First-principles data

| Formula | Space group | Method | Cell volume per atom [A^3/atom] |
|---|---|---|---|
| Ta3Nb4Mo | Im-3m | HSE12+SOC | 17.6 |